First-principles data

formula  space group  case  functional  result  expt.
aragonite calcium carbonate  Pnma  temperature: 300  Boltzmann equation in PET-MAD, on a structure that the potential relaxed and DFT didn't  mean lattice thermal conductivity at 300 K by the Boltzmann equation in a learned potential 2.05 W/(m K); lattice thermal conductivity in its best direction at 300 K by the Boltzmann equation in a learned potential 2.19 W/(m K); lattice thermal conductivity in its worst direction at 300 K by the Boltzmann equation in a learned potential 1.91 W/(m K); ratio of the best direction's lattice thermal conductivity to the worst's at 300 K by the Boltzmann equation in a learned potential 1.15; mean lattice thermal conductivity with one isotope of each element at 300 K by the Boltzmann equation in a learned potential 2.09 W/(m K); mean width of the phonons, as a share of their frequency, at 300 K by the Boltzmann equation in a learned potential 6.60 %  thermal conductivity = 2.23 W/(m K) (aragonite)
AgPdAuO₄  P2/m  -  DFT (r2SCAN)  density 7.16 g/cm³; cohesive energy 3.40 eV/atom; states at Fermi level 0.103 per eV per atom  -
ordered InSb₀.₅P₀.₅  I4̄2d  -  hybrid DFT (HSE06)  formation energy -0.26 eV/atom  -
Cu2ZnHfTe4  P-42m  -  DD-r²SCANH with spin-orbit coupling  excess of the least direct gap over the band gap by DD-r2SCANH 0.15 eV  -
Mg₂Zn₅Al₂(Br₂Cl)₂(OH)₁₄F₄  P1̄  -  r²SCAN+rVV10  computed band gap 2.27 eV  -
Mn₄CoNi₃  Im3̄m  -  DFT (r2SCAN)  bulk modulus 172 GPa  -
Ta₂NbVIr₄Ge₄  I4̄2m  -  DFT (r2SCAN)  volume 17.5 Å³/atom  -
half-Heusler MgAuSn  -  -  DFT (r2SCAN)  least plasma energy over polarisations 6.78 eV; ratio of the second-greatest to the greatest of the three principal plasma energies 1; share of sunlight that a flat surface absorbs 34 %; transmittance of daylight through a film 10 nm thick 69 %; plasmonic quality −ε1/ε2 at 633 nm 1.34; reflectance at 633 nm 62 %  -
Ca₂Mg₂(CN₂)N₂  P6₃/mmc  -  hybrid DFT (HSE06)  net magnetic moment 0.00 μB/atom  -
CsTa₃O₈  Cmcm  -  hybrid DFT (HSE06)  computed band gap 4.78 eV  -
Mg₂Al₂S₅  P3̄m1  -  optB86b-vdW  formation energy -1.33 eV/atom  -
LiScS₂  P6₃mc  -  r²SCAN+rVV10  shear modulus 15 GPa; Young's modulus 41 GPa  -